DFT results

Q: What does HSE06 give for silver(I) chloride (R3m)?
A: The theoretical energy gap is 2.6 eV.
Experimentally, AgCl (rock-salt, Fm-3m) has a band gap of 3.2 eV (300 K, indirect).

Q: What does MACE-MPA-0 (machine-learned potential) give for La$_3$Cu (Pnma)?
A: The enthalpy of formation is -0.1 eV per atom.

Task: estimate the SevenNet-l3i5 (machine-learned potential) result for ZrCoPt$_2$ (I4/mmm).
Answer: C$_{44}$ 85.90 GPa, Hill-averaged Poisson ratio 0.356, polycrystalline longitudinal sound velocity 4.478 km s⁻¹, polycrystalline transverse sound velocity 2.118 km s⁻¹ and Debye temperature from elastic constants 282.6 K

Q: What does r2SCAN give for Y2NiN2 (I4/mmm)?
A: The cell volume per atom is 14 Å3/atom.

Task: estimate the r2SCAN result for the (11$\bar{2}$0) surface plane of TaWN$_2$ (P3m1) (slab thickness = 4.5 Å).
Answer: work function φ 3.6 eV

Task: estimate the MVS result for the (110) surface of FeN4 (P-1) (7.1 Å film).
Answer: total magnetic moment per atom 0.6 Bohr magnetons per atom

Q: What does LDA give for a tantalum-for-antimony substitution (5-fold site) in stibnite (antimony(III) sulfide) (substituted fraction x = 1/16) (remark: doubtful: it includes the strain energy of another functional's geometry)?
A: The energy of substitution is -0.1 eV.

Q: What does HSE06 give for a neutral native barium interstitial in BaHAt (P4/nmm) (simulation box of 24 atoms)?
A: The theoretical largest eigenvalue gap in the neighborhood of the Fermi level is 2.746 eV, the theoretical E$_{LUMO}$ − E$_{HOMO}$ is 0.000 eV, the total spin magnetic moment of the cell is 2 Bohr magnetons and the highest spin magnetic moment among all atomic sites is 0.146 Bohr magnetons.